crystal, space group, theory, remark, BaSbH–SrSbH mixing energy (P1 endmembers as reference) [meV atom⁻¹]
Ba3SrSb4H4, P1, PBEsol, doubtful: the cell and its end members may not have kept one structure, 7.172